At the GGA-PBEsol level, the band of the Si-O stretch of O bonded to Hf and Si (the higher in wavenumber of 2 such; one mode per cell) at the reacting site before the step O-H* + (O)2Hf(C5H5)(NMe2)* → (O)3Hf(C5H5)* + HNMe2 (earlier: HfCp(NMe2)3 binds at O-H and loses NMe2 as HNMe2, then the grafted group loses NMe2 as HNMe2 to another O-H) on amorphous SiO₂ surface carrying 4.1 × 10¹⁴ OH/cm² (cell covering 1.5 square nanometres) (remark: such values missed their lab check in r2SCAN+rVV10; one small patch, and a learned potential made the glass) shows a harmonic vibrational wavenumber ν̃ of 1011 cm-1.